* MgO, complex of a substitutional Ga impurity at the Mg site and a substitutional Ti impurity at the Mg site (Ga_Mg–Ti_Mg), charge 0, spin 1/2, about C2v symmetry, nucleus: Ti with 6 O at 2.05 to 2.34 Å, part of the defect and with the most spin: hybrid DFT (HSE06) (remark: not checked against measurements; this charge is never the stable one) nuclear quadrupole coupling constant CQ of ⁴⁷Ti 30.1 MHz, EFG asymmetry parameter η 0.11